We ran HSE on an Al-on-Si substitution adjacent to an As-on-Si substitution in α-quartz SiO₂ in P3₂21 (charge +1, spin 1/2, about C1 symmetry, nucleus: O with 1 Si at 1.68 Å and 1 Al at 1.81 Å, with the most spin) (remark: HSE06, which gave the structure, may spread the hole too far) and found that its net p spin on the atom (in its PAW sphere) is 0.568 electrons.

When the gas-phase abstraction Mo(N(CH3)2)4 + H → Mo(CH3NCH2)(N(CH3)2)3 + H2 is calculated with transition-state theory with Eckart tunneling on PBE0-D3(BJ)//ωB97X-D3(BJ) (remark: not checked against measurements; in ωB97M-V at 300 °C it's limited by collisions, so only an upper bound; part of the path wasn't followed, so the barrier may be higher; overstated, as the saddle lies below the reactants), the log10 of the rate constant in cm³ molecule⁻¹ s⁻¹ (100 °C, high-pressure limit) is -8.7, the log10 of the rate constant in cm³ molecule⁻¹ s⁻¹ (200 °C, high-pressure limit) is -8.6, the log10 of the rate constant in cm³ molecule⁻¹ s⁻¹ (300 °C, high-pressure limit) is -8.6 and the log10 of the rate constant in cm³ molecule⁻¹ s⁻¹ (400 °C, high-pressure limit) is -8.5.

We ran r2SCAN molecular dynamics on the recoil ejection of O from the surface of bare α-Al2O3(0001) (outward normal impulse on the oxygen atom, bound to the surface via 3 aluminum neighbors and recessed 0.14 Å from the highest atom, recoil energy 14.14 eV, one trajectory in a 1.37 nm² cell at 0 K) and found that its gain in potential energy (at 39.6 fs) is 8.79 eV, its gain in potential energy (at 47.93 fs) is 9.71 eV, its gain in potential energy (at 58.55 fs) is 10.52 eV, its gain in potential energy (at 69.98 fs) is 10.71 eV and its gain in potential energy (at 81.94 fs) is 10.68 eV.

We ran B2GP-PLYP-D3(BJ)//ωB97X-D3(BJ) on the gas-phase ion-pair formation e⁻ + BHMeCl → BHMe⁺ + Cl⁻ + e⁻ (remark: not checked against measurements) and found that its thermochemical threshold energy at 0 K is 8.71 eV.

When WTe₂ (2H, freestanding monolayer) with an in-plane pair of adjacent V_Te defects is calculated with r2SCAN+rVV10 + spin-orbit coupling (remark: such values missed their lab check), the transition level above valence band (+1/0) is -0.45 eV, the transition level below conduction band (+1/0) is 1.31 eV, the transition level relative to the vacuum level (+1/0) is -5.04 eV, the transition level above valence band (0/-1) is 0.40 eV, the transition level below conduction band (0/-1) is 0.46 eV and the transition level relative to the vacuum level (0/-1) is -4.19 eV.

We ran vdW-DF2 on SiH2(NEt2)2 adsorbed on bare W(110) (coverage 0.67 per nm², reacted: split into SiC8H21N2 (on W) and H (on W), 1 C-H bond opened) (remark: the same calculation in r2SCAN+rVV10 missed its lab check; other products may be lower) and found that its reactive adsorption energy from the gas (negative if exothermic) is -1.93 eV.

When an In atom (bonded to 6 O; 3.98 Å from the defect) at interstitial H (charge -1; as H on metal; nearest metals In at 1.9 Å, In at 1.9 Å, In at 2.9 Å, Zn at 3.3 Å and Ga at 3.4 Å) in amorphous In-Ga-Zn-O (In:Ga:Zn = 2:1:1) is calculated with HSE06 on r2SCAN geometries (remark: such values missed their lab check, which had only other elements; a learned potential made the glass; usually not the lowest form at this charge), the quadrupole coupling C_Q of ¹¹⁵In is 177 MHz.

We ran HSE06 on r2SCAN geometries on SiGe (F-43m) with P on 1.56% of the Ge sites (3.7×10²⁰ cm⁻³) (ordered alloy, periodic array of neutral dopants, at the undoped r2SCAN lattice, no spin-orbit coupling) (remark: this method missed its lab check) and found that its computed change in the band gap on doping (between the host-like band edges) is -0.026 eV.

When the gas-phase ion-pair formation e⁻ + As2 → As⁺ + As⁻ + e⁻ (parent molecule: diarsenic) is calculated with CCSD(T)//ωB97X-D3(BJ) (remark: not checked against measurements; an atom's spin-orbit lowering may be too small), the thermochemical threshold energy at 0 K is 12.75 eV.

We ran CCSD(T)//ωB97X-D3(BJ) on the reaction CHF₂Br(g) → CF₂Br(g) + H(g) (remark: not checked against measurements) and found that its bond dissociation energy at 0 K is 4.28 eV.

When gaseous YCl2(NEtMe) (name: dichloro(ethylmethylamido)yttrium) is calculated with PBE0-D3(BJ)//ωB97X-D3(BJ) (remark: not checked against measurements), the vertical ionization energy is 8.31 eV, the adiabatic ionization energy (the cation is rearranged) is 7.58 eV, the vertical electron affinity is 0.91 eV, the adiabatic electron affinity is 1.04 eV and the anion vertical detachment energy is 1.23 eV.

When a free-standing (011) slab of polar orthorhombic (Pca21) HfO₂ with 8 cation layers (polar axis c, with 1 × (O²⁻ added on the positive face and O²⁻ taken off on the negative face) per 37 Å² cell) is calculated with r2SCAN+rVV10 (remark: not checked against measurements; includes the effect of the field from its faces' net charge; it may have no barrier to the lower form; rough, as the bare film leaves this phase; only metastable), the energy change from the bare film (per pair of charges put on the faces, negative if favorable) is 1.672 eV.

We ran rev-vdW-DF2 with HSE06 band edges on Mg at an interstitial site in Al₇BN₈ in Cm (ordered alloy, chemical potentials referenced to the elemental phases) (remark: a lower state may be missing; not checked against measurements) and found that its formation energy with Fermi level in mid gap is 2.29 eV and its most stable charge with Fermi level in mid gap is 2 e.

We ran r2SCAN-D4//ωB97X-D3(BJ) on the pre-reaction complex of the gas-phase insertion WBr₅ + SiH₂ → W(SiH₂Br)Br₄ (doublet state) (remark: not checked against measurements; strong spin-orbit coupling is left out) and found that its enthalpy at 298 K relative to the separated reactants is -137.1 kJ/mol.

We ran RPBE on rescaled r2SCAN geometries on a freestanding (110) thin film (t = 2.29 nm) of Rh in Fm3̄m (17 monolayers, 300 K, transport along [001]) (remark: not checked against measurements; functionals differ widely on its moments) and found that its ballistic conductance per width is 44.9 G₀/nm, its ballistic conductance per cross-sectional area is 1.50 ×10¹⁵ S/m², its ratio to the bulk's ballistic conductance per area is 0.645 and its ratio to the bulk's conductivity (at the same constant relaxation time) is 0.402.

We ran r²SCAN on centrosymmetric orthorhombic (Pbcn) HfO₂ with Ti dopants on 25% of the metal sites (fully relaxed, single Hf₂₄Ti₈O₆₄ SQS) (remark: not checked against measurements) and found that its computed band gap (counting any defect levels) is 3.6 eV.